DFT results

| Crystal | Symmetry | Method | Remark | Energy of mixing from LaSn2Sb and LaSi2Sb in the P4/mmm structure [meV/atom] |
|---|---|---|---|---|
| LaSnSiSb | Pmmm | PET-OMat-S (machine-learned potential) | doubtful: the cell and its end members may not have kept one structure | 34.86 |